Computed values

Within DFT-r2SCAN, tetragonal PrCoSi (praseodymium cobalt silicide) (P4/nmm) is found to have an interband imaginary permittivity ε″ at 0.5 eV of 26, an interband imaginary permittivity ε″ at 0.75 eV of 35, an interband imaginary permittivity ε″ at 1 eV of 32, an interband imaginary permittivity ε″ at 1.25 eV of 28, an interband imaginary permittivity ε″ at 1.5 eV of 20 and an interband imaginary permittivity ε″ at 2 eV of 17.

orthorhombic ordered AgIn₁.₅Ga₄.₅ (Immm) was studied in DFT-r2SCAN, where its interband imaginary permittivity ε″ at 0.5 eV equals 179, its interband imaginary permittivity ε″ at 0.75 eV equals 114, its interband imaginary permittivity ε″ at 1 eV equals 84, its interband imaginary permittivity ε″ at 1.25 eV equals 70, its interband imaginary permittivity ε″ at 1.5 eV equals 57 and its interband imaginary permittivity ε″ at 2 eV equals 30.

monoclinic Ta-W-Mo compound Ta₈W₂Mo (C2/m) was studied in DFT-r2SCAN, where its interband imaginary permittivity ε″ at 3 eV equals 18 and its interband imaginary permittivity ε″ at 5 eV equals 17.

tetragonal Sr-Ag-In-Sn compound Sr₂AgIn₃Sn₄ (P4̄m2) was studied in DFT-r2SCAN, where its interband imaginary permittivity ε″ at 3 eV equals 17 and its interband imaginary permittivity ε″ at 5 eV equals 4.2.

tetragonal Pt₃Sr₂GeSi₄ (P4̄m2) was studied in DFT-r2SCAN, where its interband imaginary permittivity ε″ at 0.5 eV equals 87, its interband imaginary permittivity ε″ at 0.75 eV equals 44, its interband imaginary permittivity ε″ at 1 eV equals 26, its interband imaginary permittivity ε″ at 1.25 eV equals 24, its interband imaginary permittivity ε″ at 1.5 eV equals 25 and its interband imaginary permittivity ε″ at 2 eV equals 15.

Within DFT-r2SCAN, vasilite (Pd₁₆S₇) is found to have an interband imaginary permittivity ε″ at 0.5 eV of 38, an interband imaginary permittivity ε″ at 0.75 eV of 39, an interband imaginary permittivity ε″ at 1 eV of 36, an interband imaginary permittivity ε″ at 1.25 eV of 29, an interband imaginary permittivity ε″ at 1.5 eV of 25 and an interband imaginary permittivity ε″ at 2 eV of 13.

Within DFT-r2SCAN, orthorhombic Mg-Ag-Ga compound Mg₂Ag₄Ga₅ (Immm) is found to have an interband imaginary permittivity ε″ at 3 eV of 11 and an interband imaginary permittivity ε″ at 5 eV of 2.9.

Within DFT-r2SCAN, tetragonal Y-Cu-Au compound Y₅Cu₄Au (P4/mmm) is found to have an interband imaginary permittivity ε″ at 0.5 eV of 50, an interband imaginary permittivity ε″ at 0.75 eV of 49, an interband imaginary permittivity ε″ at 1 eV of 34, an interband imaginary permittivity ε″ at 1.25 eV of 14, an interband imaginary permittivity ε″ at 1.5 eV of 7.1 and an interband imaginary permittivity ε″ at 2 eV of 5.2.

hexagonal V-W-Rh compound VWRh₆ (P6̄m2) was studied in DFT-r2SCAN, where its interband imaginary permittivity ε″ at 0.5 eV equals 54, its interband imaginary permittivity ε″ at 0.75 eV equals 47, its interband imaginary permittivity ε″ at 1 eV equals 36, its interband imaginary permittivity ε″ at 1.25 eV equals 39, its interband imaginary permittivity ε″ at 1.5 eV equals 48 and its interband imaginary permittivity ε″ at 2 eV equals 58.

Within DFT-r2SCAN, monoclinic Ca-La-Ni-In compound CaLa₂Ni₄In₂ (C2/m) is found to have an interband imaginary permittivity ε″ at 0.5 eV of 74, an interband imaginary permittivity ε″ at 0.75 eV of 48, an interband imaginary permittivity ε″ at 1 eV of 35, an interband imaginary permittivity ε″ at 1.25 eV of 23, an interband imaginary permittivity ε″ at 1.5 eV of 19 and an interband imaginary permittivity ε″ at 2 eV of 18.

hexagonal Y-Ir-Pt-In compound Y₃IrPt₂In₃ (P6̄2m) was studied in DFT-r2SCAN, where its interband imaginary permittivity ε″ at 3 eV equals 12 and its interband imaginary permittivity ε″ at 5 eV equals 9.2.

BaRhBi2 (Cmcm) was studied in r2SCAN+rVV10, where its interband imaginary permittivity ε″ at 0.5 eV equals 45, its interband imaginary permittivity ε″ at 0.75 eV equals 37, its interband imaginary permittivity ε″ at 1 eV equals 25, its interband imaginary permittivity ε″ at 1.25 eV equals 20, its interband imaginary permittivity ε″ at 1.5 eV equals 17 and its interband imaginary permittivity ε″ at 2 eV equals 15.

Within DFT-r2SCAN, tetragonal Mo-Pd-Cu compound MoPd₉Cu₂ (P4/mmm) is found to have an interband imaginary permittivity ε″ at 0.5 eV of 122, an interband imaginary permittivity ε″ at 0.75 eV of 84, an interband imaginary permittivity ε″ at 1 eV of 67, an interband imaginary permittivity ε″ at 1.25 eV of 52, an interband imaginary permittivity ε″ at 1.5 eV of 39 and an interband imaginary permittivity ε″ at 2 eV of 26.

NH4Te2 (I-42m) was studied in r2SCAN+rVV10, where its interband imaginary permittivity ε″ at 3 eV equals 0.12 and its interband imaginary permittivity ε″ at 5 eV equals 3.2.

Within DFT-r2SCAN, tetragonal Sc-Mg-Ir-Ga compound Sc₂MgIr₄Ga (P4/mmm) is found to have an interband imaginary permittivity ε″ at 0.5 eV of 9.5, an interband imaginary permittivity ε″ at 0.75 eV of 11, an interband imaginary permittivity ε″ at 1 eV of 16, an interband imaginary permittivity ε″ at 1.25 eV of 26, an interband imaginary permittivity ε″ at 1.5 eV of 32 and an interband imaginary permittivity ε″ at 2 eV of 23.

trigonal Y-Mg-Zn-Ga compound YMgZn₂Ga₂ (P3̄m1) was studied in DFT-r2SCAN, where its interband imaginary permittivity ε″ at 0.5 eV equals 32, its interband imaginary permittivity ε″ at 0.75 eV equals 15, its interband imaginary permittivity ε″ at 1 eV equals 15, its interband imaginary permittivity ε″ at 1.25 eV equals 19, its interband imaginary permittivity ε″ at 1.5 eV equals 26 and its interband imaginary permittivity ε″ at 2 eV equals 23.

monoclinic Ca-Mg-Sn compound CaMg₅Sn₆ (C2/m) was studied in DFT-r2SCAN, where its interband imaginary permittivity ε″ at 0.5 eV equals 73, its interband imaginary permittivity ε″ at 0.75 eV equals 51, its interband imaginary permittivity ε″ at 1 eV equals 32, its interband imaginary permittivity ε″ at 1.25 eV equals 21, its interband imaginary permittivity ε″ at 1.5 eV equals 21 and its interband imaginary permittivity ε″ at 2 eV equals 24.

Within r2SCAN+rVV10, rhombohedral Y₈Sb₃Te₄S (R3̄m) is found to have an interband imaginary permittivity ε″ at 3 eV of 7.2 and an interband imaginary permittivity ε″ at 5 eV of 8.9.

Within DFT-r2SCAN, monoclinic Nb₅C₂ (niobium carbide) (C2/c) is found to have an interband imaginary permittivity ε″ at 0.5 eV of 73, an interband imaginary permittivity ε″ at 0.75 eV of 59, an interband imaginary permittivity ε″ at 1 eV of 43, an interband imaginary permittivity ε″ at 1.25 eV of 35, an interband imaginary permittivity ε″ at 1.5 eV of 30 and an interband imaginary permittivity ε″ at 2 eV of 23.

Within DFT-r2SCAN, tetragonal La-Ag-Au-Ga compound La₂Ag₃AuGa₄ (P4̄m2) is found to have an interband imaginary permittivity ε″ at 3 eV of 8.6 and an interband imaginary permittivity ε″ at 5 eV of 7.8.

Within DFT-r2SCAN, tetragonal Sc-Au-Zn compound Sc₃Au₄Zn (P4/mmm) is found to have an interband imaginary permittivity ε″ at 0.5 eV of 87, an interband imaginary permittivity ε″ at 0.75 eV of 35, an interband imaginary permittivity ε″ at 1 eV of 21, an interband imaginary permittivity ε″ at 1.25 eV of 15, an interband imaginary permittivity ε″ at 1.5 eV of 12 and an interband imaginary permittivity ε″ at 2 eV of 14.

Th2Zn17 (R-3m) was studied in DFT-r2SCAN, where its interband imaginary permittivity ε″ at 0.5 eV equals 60, its interband imaginary permittivity ε″ at 0.75 eV equals 51, its interband imaginary permittivity ε″ at 1 eV equals 47, its interband imaginary permittivity ε″ at 1.25 eV equals 46, its interband imaginary permittivity ε″ at 1.5 eV equals 49 and its interband imaginary permittivity ε″ at 2 eV equals 38.

YZn4Ga2 (Cmmm) was studied in DFT-r2SCAN, where its interband imaginary permittivity ε″ at 0.5 eV equals 34, its interband imaginary permittivity ε″ at 0.75 eV equals 35, its interband imaginary permittivity ε″ at 1 eV equals 33, its interband imaginary permittivity ε″ at 1.25 eV equals 30, its interband imaginary permittivity ε″ at 1.5 eV equals 25 and its interband imaginary permittivity ε″ at 2 eV equals 30.

rhombohedral Mg-Rh compound Mg₇Rh (R3̄m) was studied in DFT-r2SCAN, where its interband imaginary permittivity ε″ at 0.5 eV equals 59, its interband imaginary permittivity ε″ at 0.75 eV equals 36, its interband imaginary permittivity ε″ at 1 eV equals 33, its interband imaginary permittivity ε″ at 1.25 eV equals 35, its interband imaginary permittivity ε″ at 1.5 eV equals 29 and its interband imaginary permittivity ε″ at 2 eV equals 19.

BaSr2Al5 (P63/mmc) was studied in DFT-r2SCAN, where its interband imaginary permittivity ε″ at 0.5 eV equals 38, its interband imaginary permittivity ε″ at 0.75 eV equals 45, its interband imaginary permittivity ε″ at 1 eV equals 41, its interband imaginary permittivity ε″ at 1.25 eV equals 22, its interband imaginary permittivity ε″ at 1.5 eV equals 17 and its interband imaginary permittivity ε″ at 2 eV equals 20.

Within r2SCAN+U, rhombohedral PbFeB₂O₆ (R3̄) is found to have an interband imaginary permittivity ε″ at 0.5 eV of 0.00, an interband imaginary permittivity ε″ at 0.75 eV of 0.00, an interband imaginary permittivity ε″ at 1 eV of 0.00, an interband imaginary permittivity ε″ at 1.25 eV of 0.97, an interband imaginary permittivity ε″ at 1.5 eV of 4.4 and an interband imaginary permittivity ε″ at 2 eV of 6.3.

Within DFT-r2SCAN, orthorhombic HfZr₂N₃ (hafnium zirconium nitride) (Immm) is found to have an interband imaginary permittivity ε″ at 0.5 eV of 63, an interband imaginary permittivity ε″ at 0.75 eV of 27, an interband imaginary permittivity ε″ at 1 eV of 8.7, an interband imaginary permittivity ε″ at 1.25 eV of 4.1, an interband imaginary permittivity ε″ at 1.5 eV of 2.5 and an interband imaginary permittivity ε″ at 2 eV of 1.2.

Within DFT-r2SCAN, orthorhombic La-Pd-Cu compound La₂Pd₂Cu (Immm) is found to have an interband imaginary permittivity ε″ at 3 eV of 11 and an interband imaginary permittivity ε″ at 5 eV of 7.7.

tetragonal Nb-Ru-Ir compound Nb₄Ru₄Ir (I4/mmm) was studied in DFT-r2SCAN, where its interband imaginary permittivity ε″ at 3 eV equals 29 and its interband imaginary permittivity ε″ at 5 eV equals 13.

Within DFT-r2SCAN, C15 Laves phase Mg₂Ce is found to have an interband imaginary permittivity ε″ at 0.5 eV of 86, an interband imaginary permittivity ε″ at 0.75 eV of 64, an interband imaginary permittivity ε″ at 1 eV of 46, an interband imaginary permittivity ε″ at 1.25 eV of 31, an interband imaginary permittivity ε″ at 1.5 eV of 23 and an interband imaginary permittivity ε″ at 2 eV of 13.

hexagonal PbTaSe₂ (lead tantalum selenide) (P6̄m2) was studied in DFT-r2SCAN, where its interband imaginary permittivity ε″ at 0.5 eV equals 16, its interband imaginary permittivity ε″ at 0.75 eV equals 18, its interband imaginary permittivity ε″ at 1 eV equals 21, its interband imaginary permittivity ε″ at 1.25 eV equals 14, its interband imaginary permittivity ε″ at 1.5 eV equals 10 and its interband imaginary permittivity ε″ at 2 eV equals 11.

Within DFT-r2SCAN, hexagonal Lu₅Ge₃ (lutetium germanide) (P6₃/mcm) is found to have an interband imaginary permittivity ε″ at 3 eV of 16 and an interband imaginary permittivity ε″ at 5 eV of 7.1.